[r2SCAN] SrGeO3 (C2/c): average on-site force constant of Sr = 123 N/m, average on-site force constant of Ge = 569 N/m, average on-site force constant of O = 236 N/m
[r2SCAN+U] tetragonal Zn3MnFe8O16 (P-4m2, No. 115): average on-site force constant of Zn = 156 N/m, average on-site force constant of Mn = 184 N/m, average on-site force constant of Fe = 245 N/m, average on-site force constant of O = 197 N/m